DFT results

the gas-phase reaction [Al(NHtBu)3]2 → 2 Al(NHtBu)3 | PBE0-D3(BJ) (remark: not checked against measurements) | ΔH_diss(298 K): 238.4 kJ/mol | entropy of reaction, ΔS_rxn (T = 298 K, P = 1 bar): 242 J/(mol K)
gas-phase reaction [In(NEtMe)3]2 → 2 In(NEtMe)3 | PBE0-D3(BJ) (remark: not checked against measurements) | ΔH_diss(298 K): 185.7 kJ/mol | entropy of reaction, ΔS_rxn (T = 298 K, P = 1 bar): 253 J/(mol K)
gas-phase reaction [Y(SMe)3]2 → 2 Y(SMe)3 | PBE0-D3(BJ) (remark: not checked against measurements) | ΔH_diss(298 K): 309.9 kJ/mol | entropy of reaction, ΔS_rxn (T = 298 K, P = 1 bar): 219 J/(mol K)
gas-phase reaction [Y(iBu)3]2 → 2 Y(iBu)3 | r2SCAN-D4//PBE0-D3(BJ) (remark: not checked against measurements) | ΔH_diss(298 K): 189.5 kJ/mol
the gas-phase reaction Zr2I8 → 2 ZrI4 | r2SCAN-D4//PBE0-D3(BJ) (remark: not checked against measurements) | dissociation enthalpy ΔH_diss at 298 K: 17.6 kJ/mol
gas-phase reaction [SiCl2]2 → 2 SiCl2 | ωB97M(2)//PBE0-D3(BJ) (remark: not checked against measurements) | ΔH_diss(298 K): 83.2 kJ/mol
gas-phase reaction [BeCl2]2 → 2 BeCl2 | CCSD(T)//PBE0-D3(BJ) (remark: not checked against measurements) | ΔH_diss(298 K): 103.0 kJ/mol
the gas-phase reaction [Ca(NEt2)2]2 → 2 Ca(NEt2)2 | r2SCAN-D4//PBE0-D3(BJ) (remark: not checked against measurements) | ΔH_diss(298 K): 223.8 kJ/mol
gas-phase reaction [InH2(NEt2)]2 → 2 InH2(NEt2) | ωB97M(2)//PBE0-D3(BJ) (remark: not checked against measurements) | ΔH_diss(298 K): 210.0 kJ/mol
gas-phase reaction [TiF4]2 → 2 TiF4 | ωB97M(2)//PBE0-D3(BJ) (remark: not checked against measurements) | ΔH_diss(298 K): 37.6 kJ/mol
gas-phase reaction [Hf(OiPr)4]2 → 2 Hf(OiPr)4 | r2SCAN-D4//PBE0-D3(BJ) (remark: not checked against measurements) | ΔH_diss(298 K): 151.9 kJ/mol
gas-phase reaction [CdBr2]2 → 2 CdBr2 | PBE0-D3(BJ) (remark: not checked against measurements) | ΔH_diss(298 K): 87.0 kJ/mol | entropy of reaction, ΔS_rxn (T = 298 K, P = 1 bar): 131 J/(mol K)
gas-phase reaction [Sc(NCO)3]2 → 2 Sc(NCO)3 | ωB97M-V//PBE0-D3(BJ) (remark: not checked against measurements) | ΔH_diss(298 K): 221.2 kJ/mol | ΔG_rxn at 298 K and 1 bar: 165 kJ/mol | ΔG_rxn at 500 K and 1 bar: 124 kJ/mol | ΔG_rxn at 700 K and 1 bar: 84 kJ/mol
gas-phase reaction [ZnEt2]2 → 2 ZnEt2 | ωB97M(2)//PBE0-D3(BJ) (remark: not checked against measurements; the dimer is a loose pair) | ΔH_diss(298 K): 25.6 kJ/mol
the gas-phase reaction [Y(SiH3)3]2 → 2 Y(SiH3)3 | PBE0-D3(BJ) (remark: not checked against measurements) | ΔH_diss(298 K): 374.3 kJ/mol | entropy of reaction, ΔS_rxn (T = 298 K, P = 1 bar): 280 J/(mol K)
gas-phase reaction [Y(OtBu)3]2 → 2 Y(OtBu)3 | r2SCAN-D4//PBE0-D3(BJ) (remark: not checked against measurements) | ΔH_diss(298 K): 291.5 kJ/mol
gas-phase reaction [Nb(NH2)5]2 → 2 Nb(NH2)5 | PBE0-D3(BJ) (remark: not checked against measurements) | ΔH_diss(298 K): 115.1 kJ/mol | entropy of reaction, ΔS_rxn (T = 298 K, P = 1 bar): 234 J/(mol K)
the gas-phase reaction [AgBr]2 → 2 AgBr | PBE0-D3(BJ) (remark: not checked against measurements) | ΔH_diss(298 K): 180.4 kJ/mol | entropy of reaction, ΔS_rxn (T = 298 K, P = 1 bar): 140 J/(mol K)
gas-phase reaction [GaMe2I]2 → 2 GaMe2I | CCSD(T)//PBE0-D3(BJ) | ΔH_diss(298 K): 95.8 kJ/mol
gas-phase reaction Al2(CH3)4Cl2 → 2 Al(CH3)2Cl | r2SCAN-D4//PBE0-D3(BJ) (remark: not checked against measurements) | dissociation enthalpy ΔH_diss at 298 K: 130.7 kJ/mol
the gas-phase reaction [Mg(vinyl)2]2 → 2 Mg(vinyl)2 | CCSD(T)//PBE0-D3(BJ) (remark: not checked against measurements) | ΔH_diss(298 K): 145.4 kJ/mol
gas-phase reaction [Sc(SiH3)3]2 → 2 Sc(SiH3)3 | PBE0-D3(BJ) (remark: not checked against measurements) | ΔH_diss(298 K): 375.7 kJ/mol | entropy of reaction, ΔS_rxn (T = 298 K, P = 1 bar): 292 J/(mol K)
gas-phase reaction [BFCl2]2 → 2 BFCl2 | r2SCAN-D4//PBE0-D3(BJ) (remark: not checked against measurements; the dimer is a loose pair) | ΔH_diss(298 K): 6.5 kJ/mol
gas-phase reaction Cu3I3 → 3 CuI | ωB97M(2)//PBE0-D3(BJ) (remark: not checked against measurements) | dissociation enthalpy ΔH_diss at 298 K: 567.5 kJ/mol
gas-phase reaction Mo2Cl10 → 2 MoCl5 | RPBE//PBE0-D3(BJ) (remark: not checked against measurements; a ground state's spin is unsure) | dissociation enthalpy ΔH_diss at 298 K: -29.2 kJ/mol
gas-phase reaction [InCl2I]2 → 2 InCl2I | PBE0-D3(BJ) | ΔH_diss(298 K): 119.5 kJ/mol | entropy of reaction, ΔS_rxn (T = 298 K, P = 1 bar): 183 J/(mol K)
the gas-phase reaction [ZrI4]2 → 2 ZrI4 | r2SCAN-D4//PBE0-D3(BJ) (remark: not checked against measurements) | ΔH_diss(298 K): 14.1 kJ/mol
gas-phase reaction [BeMe2]2 → 2 BeMe2 | r2SCAN-D4//PBE0-D3(BJ) (remark: not checked against measurements) | ΔH_diss(298 K): 79.6 kJ/mol
the gas-phase reaction [InCl2Br]2 → 2 InCl2Br | ωB97M(2)//PBE0-D3(BJ) | ΔH_diss(298 K): 126.4 kJ/mol
the gas-phase reaction Mo2Br8 → 2 MoBr4 | rev-vdW-DF2//PBE0-D3(BJ) (remark: not checked against measurements; a ground state's spin is unsure) | dissociation enthalpy ΔH_diss at 298 K: 32.7 kJ/mol
gas-phase reaction [Ca(OtBu)2]2 → 2 Ca(OtBu)2 | r2SCAN-D4//PBE0-D3(BJ) (remark: not checked against measurements) | ΔH_diss(298 K): 263.0 kJ/mol
gas-phase reaction [Ti(OH)4]2 → 2 Ti(OH)4 | CCSD(T)//PBE0-D3(BJ) (remark: not checked against measurements) | ΔH_diss(298 K): 104.4 kJ/mol